ordered Co5Si0.5Ge0.5 (No. 44) | PBEsol+DMFT | calculated bandgap: 0.0 eV